| Compound | Symmetry | Method | Result |
|---|---|---|---|
| intermetallic Sr3PdGa3 | C2/m | r2SCAN | field gradient Vzz (Pd) 5.72 ×10²¹ V/m²; field gradient's asymmetry (Pd) 0.38; quadrupole coupling size (Pd) 91.3 MHz; highest NQR line (Pd) 26.6 MHz |
| K3Cr4O12(PO4) | Cc | r2SCAN | field gradient Vzz (P) 0.21 ×10²¹ V/m²; field gradient's asymmetry (P) 0.34 |
| Ti4Mo2Si3C3 | C2/c | r2SCAN | field gradient Vzz (Mo) -3.10 ×10²¹ V/m²; field gradient's asymmetry (Mo) 0.22; quadrupole coupling size (Mo) 1.65 MHz; highest NQR line (Mo) 0.491 MHz |
| intermetallic LaCu2ZnAl | I-4m2 | r2SCAN | field gradient Vzz (La) 6.22 ×10²¹ V/m²; field gradient's asymmetry (La) 0.00; quadrupole coupling size (La) 31.0 MHz; highest NQR line (La) 6.64 MHz; field gradient Vzz (Cu) 1.53 ×10²¹ V/m²; field gradient's asymmetry (Cu) 0.97 |
| zinc aluminum chromium sulfide (ZnAlCrS4) | Imma | r2SCAN | field gradient Vzz (Zn) 0.31 ×10²¹ V/m²; field gradient's asymmetry (Zn) 0.90; quadrupole coupling size (Zn) 0.909 MHz; highest NQR line (Zn) 0.244 MHz; field gradient Vzz (Al) -0.171 ×10²¹ V/m²; field gradient's asymmetry (Al) 0.04 |
| Sc4GaSiN2 | P-6m2 | r2SCAN | field gradient Vzz (Ga) -18.7 ×10²¹ V/m²; field gradient's asymmetry (Ga) 0.00; quadrupole coupling size (Ga) 77.2 MHz; highest NQR line (Ga) 38.6 MHz; field gradient Vzz (Si) -9.34 ×10²¹ V/m²; field gradient's asymmetry (Si) 0.00 |
| Ca2MgRh4Ga3 | P-4m2 | r2SCAN | field gradient Vzz (Ca) 0.10 ×10²¹ V/m²; field gradient's asymmetry (Ca) 0.57; quadrupole coupling size (Ca) 0.097 MHz; highest NQR line (Ca) 0.020 MHz; field gradient Vzz (Mg) 0.37 ×10²¹ V/m²; field gradient's asymmetry (Mg) 0.00 |
| holmium uranium oxide (Ho2UO6) | Immm | r2SCAN | field gradient Vzz (U) -8.90 ×10²¹ V/m²; field gradient's asymmetry (U) 0.83 |
| lanthanum silicide (La3Si5) | P-62c | r2SCAN | field gradient Vzz (La) 2.22 ×10²¹ V/m²; field gradient's asymmetry (La) 0.11; quadrupole coupling size (La) 11.0 MHz; highest NQR line (La) 2.36 MHz |
| Ba3FeGe5O14 | C2 | r²SCAN+U | field gradient Vzz (Fe) 18.0 ×10²¹ V/m²; field gradient's asymmetry (Fe) 0.05 |
| AgVTeO6 | P-31c | r2SCAN | field gradient Vzz (Te) 1.56 ×10²¹ V/m²; field gradient's asymmetry (Te) 0.00; field gradient Vzz (O) 7.79 ×10²¹ V/m²; field gradient's asymmetry (O) 0.67; quadrupole coupling size (O) 4.82 MHz; highest NQR line (O) 1.35 MHz |
| intermetallic Fe3Co | C2/m | r2SCAN | field gradient Vzz (Co) -1.16 ×10²¹ V/m²; field gradient's asymmetry (Co) 0.45; quadrupole coupling size (Co) 11.8 MHz; highest NQR line (Co) 2.47 MHz |